Computed values

| crystal | symmetry | method | formation energy from the elements [eV per atom] |
|---|---|---|---|
| PbGa4O7 | Pmn21 | r2SCAN | -1.9 |
| RaMn2As2 | I4/mmm | r2SCAN | -0.9 |